Simulation summary

formula & space group & functional & average volume per atom [A^3/atom] \\
\hline
zinc blende magnesium selenide & F4̄3m & PBEsol & 26 \\
C₃Si & Cc & PBE & 7 \\